Simulation summary

Task: estimate the r2SCAN result for the recoil ejection of Cl from the surface of reconstructed amorphous SiO$_2$ with OH, then OH replaced by Cl at 0.7 per nm² (primary knock-on atom Cl, 0.81 Å deeper than the outermost atom, 1 Cl–Si bond to the slab, directed along the normal toward vacuum, 1.45 nm² cell, 0 K) (remark: a learned potential made the glass).
Answer: length of its Cl-Si bond to the surface (before the kick) 2.02 Å, Bader charge of the kicked Cl (before the kick) -0.74 e and mean Bader charge of the Si bonded to it (before the kick) 3.17 e

Task: estimate the optB88-vdW//rev-vdW-DF2 result for CHOH adsorbed on Ru(10-15) precovered with 1.2 dmpd per nm² (1.69 nm² cell, dmpd: 2,4-dimethylpentadienyl) (remark: the same calculation in rev-vdW-DF2 missed its lab check on clean surfaces; the clean surface's cell may differ in width).
Answer: change in adsorption energy from the clean surface (positive if weaker) -0.08 eV

Q: What does HSE06-D3(BJ)//r²SCAN+rVV10 give for the etch step (*Ge)2(*GeH)GeBr + H2O(g) → (*Ge)2GeBr(OH) + *GeH2 (H2O breaking the Ge-Ge dimer bond) on H-terminated Ge(100)-(2×1) (one H per dimer atom) (in-plane cell area of 1.28 nm²) (remark: r2SCAN+rVV10 missed its lab check on barriers)?
A: The activation barrier (from the adsorbed state) is 1.39 eV, the transition-state energy (relative to the separated reactants) is 1.13 eV, the reverse barrier is 1.06 eV and the overall barrier (largest rise from any state to a later one) is 1.39 eV.

Task: estimate the RPBE on rescaled r²SCAN geometries result for the complex of substitutional Mn_Al with off-centre F_Al in cubic aluminum (No. 225) (4.40 Å pair in a 108-site cell, parent sites 4.88 Å apart, 1 host atom common to both first shells, F–Al coordination number 3) (remark: the same calculation in r2SCAN missed its lab check on indium's pairs in Cu and Ag; may include binding to the vacancy beside F; may not be converged with the k-mesh).
Answer: binding energy (positive if they attract) 0.018 eV